| crystal | space group | case | theory | result | lab value |
|---|---|---|---|---|---|
| FePtCu2 | P4mm | - | PET-OMat-S (machine-learned potential) | shear modulus (Hill average) 72.27 GPa; Young's modulus (Hill average) 188.6 GPa; elastic constant C11 272.7 GPa; elastic constant C12 91.80 GPa; elastic constant C13 132.4 GPa; elastic constant C33 195.0 GPa | - |
| ordered Al0.25In0.75Se | Pm-3m, No. 221 | - | SOGGA | density of states within about 0.4 eV of the Fermi level 0.461 states/eV per atom; highest zone-centre vibration of the computed cell 159.0 cm⁻¹ | - |
| LuF3 | Pm-3m, No. 221 | initial structure: R-3c | HSEsol+SOC | theoretical band gap 8.7 eV | - |
| ZnO | F-43m, No. 216 | -1.2% uniaxial deformation along [001] | PBEsol0 | theoretical band gap 3.0 eV | unstrained ZnO (zinc blende, F-43m): band gap 3.27 eV |